Calculated properties

Bi$_4$SSe$_2$Te$_3$, two-dimensional structure by HSE06@PBE (remark: doubtful) => ionization potential 5.97 eV
Zn2NBr, sheet, on the lattice of Zn2NCl by PW91 (remark: doubtful) => ionization potential 4.12 eV
GeSSe, two-dimensional structure by r²SCAN+rVV10 => ionization potential 5.88 eV
SnPtSe$_4$, two-dimensional structure by GGA-PBEsol => ionization potential 5.45 eV
GaTe, two-dimensional structure by GGA-PBEsol => ionization potential 5.01 eV
CaCl$_2$, two-dimensional structure by GGA-PBEsol => ionization potential 8.17 eV
SnPt$_2$S$_2$Te$_3$Se, two-dimensional structure, -1.2% uniaxial strain along a shortest lattice vector by GGA-PBEsol (remark: doubtful) => ionization potential 5.32 eV
Mo$_2$S$_3$Se, two-dimensional structure by GGA-PBEsol => ionization potential 5.78 eV
H$_2$ZnO$_2$, two-dimensional structure by HSE => ionization potential 5.01 eV
SnO, sheet, -1% uniaxial strain along a shortest lattice vector by WC => ionization potential 5.33 eV
InSbSeTe2, sheet by rSCAN (remark: doubtful) => ionization potential 5.12 eV
ZrTiSnSe6, sheet by DFT-LDA (remark: doubtful) => ionization potential 5.63 eV
HfZrSe$_6$, two-dimensional structure, +3% biaxial strain in its plane by GGA-PBEsol (remark: doubtful) => ionization potential 5.40 eV
HfS$_2$, two-dimensional structure, +0.75% uniaxial strain in its plane, at right angles to a shortest lattice vector by GGA-PBE => ionization potential 6.51 eV
InGaSe$_2$, two-dimensional structure by DFT-LDA (remark: doubtful) => ionization potential 5.98 eV
WMoTe4, sheet by r²SCAN+SOC => ionization potential 4.75 eV
GeSe, sheet, +1.6% biaxial strain in its plane by GGA-PBE => ionization potential 4.54 eV
TiSSe, two-dimensional structure, on the lattice of SnSSe by GGA-PBE (remark: doubtful) => ionization potential 5.79 eV
TiSTe, sheet, +2% uniaxial strain along a shortest lattice vector by BLYP (remark: doubtful) => ionization potential 4.69 eV
In$_6$Se$_5$S, two-dimensional structure by r²SCAN+D3(BJ) => ionization potential 6.31 eV
SnS$_2$, two-dimensional structure, +0.75% biaxial strain in its plane by DFT-LDA => ionization potential 6.94 eV
NbSeI2, sheet by r²SCAN => ionization potential 5.44 eV
Sc$_4$S$_3$Se$_3$, two-dimensional structure by SCAN => ionization potential 6.90 eV
Sb$_2$S$_3$, two-dimensional structure, +1% biaxial strain in its plane by GGA-PBE => ionization potential 6.12 eV
MoTe$_2$, two-dimensional structure, +0.5% biaxial strain in its plane by GGA-PBE => ionization potential 4.85 eV
PtPdSe$_2$S$_2$, two-dimensional structure, +1% uniaxial strain along a shortest lattice vector by HSE06@PBE (remark: doubtful) => ionization potential 6.39 eV
MgGeI$_4$, two-dimensional structure by HSE => ionization potential 6.22 eV
HfZrSnS$_6$, two-dimensional structure, +1.2% biaxial strain in its plane by GGA-PBEsol => ionization potential 6.74 eV
MoSTe, sheet by HSE06@PBE (remark: doubtful) => ionization potential 6.11 eV
GeC, sheet, +1.6% uniaxial strain along a shortest lattice vector, other dimensions held by HSEsol => ionization potential 5.37 eV
Pb$_2$SeTe, two-dimensional structure by r²SCAN+rVV10 => ionization potential 4.49 eV
BiSb$_3$Se$_3$Te$_3$, two-dimensional structure by GGA-PBEsol (remark: doubtful) => ionization potential 4.98 eV